DFT results

At the PET-OMat-S (machine-learned potential) level, Pt3PdS3Te in Pm, monoclinic shows a formation energy from the elements of -0.34 eV atom⁻¹. According to AM05, GaAs has a formation energy from the elements of -0.35 eV atom⁻¹. In experiments on it, the formation enthalpy is -17 kcal/mol (298 K). At the DFT-PBE level, Sn4Ag6Cd3Li3 in Cm, monoclinic shows a formation energy from the elements of -0.14 eV atom⁻¹. At the MACE-MPA-0 (machine-learned potential) level, Sc3Ga5BAl3N12 in P31m, trigonal shows a formation energy from the elements of -0.98 eV atom⁻¹. According to DFT-PBE, SnSiO4 in P2, monoclinic has a formation energy from the elements of -2.04 eV atom⁻¹. According to DFT-PBE, a two-dimensional crystal of Pb3SnO4 (remark: doubtful: it includes the strain energy of another functional's geometry) has a formation energy from the elements of -1.13 eV atom⁻¹. At the revPBE level, In3Al in Pm-3m, cubic shows a formation energy from the elements of 0.14 eV atom⁻¹. At the PBE+D3(BJ) level, a two-dimensional crystal of Bi2Sb2TeSe5 (remark: doubtful: it includes the strain energy of another functional's geometry) shows a formation energy from the elements of -0.22 eV atom⁻¹.